Computed values

r2SCAN+rVV10 predicts that the reaction SiMe2(nBu)(NMe2) → SiMe2(nBu)* + NMe2* (SiMe2(nBu)(NMe2) = butyl(dimethylamino)dimethylsilane) on clean (110) facet of W (1.13 nm² surface unit cell) (remark: crowded by its periodic images) has a d_TS(Si–N) of the bond cleaved in the reaction of 2.18 Å and a lower bound for the imaginary normal-mode frequency of the first-order saddle point of 80 cm⁻¹.
r2SCAN+rVV10 predicts that the reaction SiMe2(tBu)(NMe2) → SiMe2(tBu)* + NMe2* (SiMe2(tBu)(NMe2) = (tert-butyl)(dimethylamino)dimethylsilane) on clean (0001) facet of Ru (1.01 nm² surface unit cell) (remark: crowded by its periodic images) has a d_TS(Si–N) of the bond cleaved in the reaction of 2.07 Å and a lower bound for the imaginary normal-mode frequency of the first-order saddle point of 60 cm⁻¹.
r2SCAN+rVV10 predicts that the reaction SiH2(g) + NH2* → NH(SiH3)* (insertion in a surface bond) at a surface Ga atom on H/GaN(0001), with the reaction site excluded from the H coverage (three-quarters of the surface atoms H-terminated, an adjacent Ga among them, A = 1.05 nm² per cell) (remark: the surface rearranged as it relaxed) has a transition-state interatomic distance of the Si–N bond made in the reaction of 1.83 Å, a transition-state interatomic distance of the Si–H bond made in the reaction of 1.58 Å, a d(N–H) at the TS (bond cleaved) of 1.47 Å and a lower bound on the size of the imaginary frequency along the reaction coordinate at the TS of 1501 cm⁻¹.
r2SCAN+rVV10 gives the reaction SiMe2(tBu)(NMe2) → SiMe2(tBu)* + NMe2* (SiMe2(tBu)(NMe2) = (tert-butyl)(dimethylamino)dimethylsilane) on TiN(100) (clean surface) (1.16 nm² surface unit cell) a d_TS(Si–N) of the bond cleaved in the reaction of 2.58 Å, a lower bound for the imaginary normal-mode frequency of the first-order saddle point of 83 cm⁻¹ and a ΔZPE‡ relative to the separated reactants of -0.03 eV.
r2SCAN+rVV10 gives the reaction Si-H* + Hf(NMe2)4 → Si-NMe2* + HfH(NMe2)3 (Hf(NMe2)4 = tetrakis(dimethylamido)hafnium) on (0001) face of 4H-SiC with a single hydrogen atom on every outermost silicon (0.98 nm² surface unit cell) (remark: on the hexagonally stacked one of this polytype's two terraces) a d_TS(Si–N) of the bond formed in the reaction of 2.22 Å, a d_TS(Hf–H) of the bond formed in the reaction of 2.31 Å, a d_TS(Si–H) of the bond cleaved in the reaction of 1.62 Å and a lower bound for the imaginary normal-mode frequency of the first-order saddle point of 57 cm⁻¹.
r2SCAN+rVV10 gives the reaction SiMe3(NMe2) → SiMe3* + NMe2* (opening one of the surface's Si-N bonds; SiMe3(NMe2) = (dimethylamino)trimethylsilane) on non-crystalline Si3N4 with areal densities of 4.3 F and 4.3 NH per square nanometre (1.16 nm² surface unit cell) (remark: one patch of a glass that a learned potential made; the saddle covers only part of the step; the slab has a lower form) a Si-N distance at the transition state (a bond that the reaction forms, shorter of two) of 1.90 Å, a Si-N distance at the transition state (a bond that the reaction forms, longer of two) of 1.97 Å, a shorter of the two scissile silicon–nitrogen bond distances at the transition state of 1.87 Å, a silicon–nitrogen distance in the transition state for the longer of the two such bonds broken in the reaction of 2.31 Å and a lower bound for the imaginary normal-mode frequency of the first-order saddle point of 113 cm⁻¹.
r2SCAN+rVV10 predicts that the etch step (*Si)2(*SiH)SiH + NH3(g) → (*Si)(*SiH)SiH(NH2) + *SiH (NH3 breaking the Si-Si back bond) on mono-H-terminated Si(100)-(2×1) (one H bonded to each dimer atom) (surface unit cell of 1.18 nm²) has a r(Si-N) at the TS, bond formed of 1.82 Å, a r(Si-H) at the TS, bond formed of 1.83 Å, a r(N-H) at the TS, bond broken of 1.26 Å, a Si-Si distance at the transition state, a bond that the reaction breaks of 3.46 Å and a lower bound on the barrier's imaginary frequency along the reaction coordinate at the transition state of 958 cm⁻¹.
r2SCAN+rVV10 predicts that the reaction SiMe3(NMe2) → SiMe3* + NMe2* (dissociative adsorption) on bare Cu(110) facet (surface cell area 1.08 nm²) has a d(Si–N) at the TS (bond cleaved) of 2.26 Å and a lower bound on the size of the imaginary frequency along the reaction coordinate at the TS of 212 cm⁻¹.
r2SCAN+rVV10 predicts that the reaction SiMe3(NMe2) → SiMe3* + NMe2* (with further changes of bonds; SiMe3(NMe2) = (dimethylamino)trimethylsilane) on Co(0001) at full monolayer H* coverage on fcc sites (0.84 nm² surface unit cell) has a d_TS(Si–N) of the bond cleaved in the reaction of 2.44 Å and a lower bound for the imaginary normal-mode frequency of the first-order saddle point of 161 cm⁻¹.
r2SCAN+rVV10 gives the reaction SiH3(NiPr2) → SiH3* + NiPr2* (dissociative adsorption) on bare Mo(110) facet (surface cell area 1.12 nm²) a d(Si–N) at the TS (bond cleaved) of 2.53 Å and a lower bound on the size of the imaginary frequency along the reaction coordinate at the TS of 144 cm⁻¹.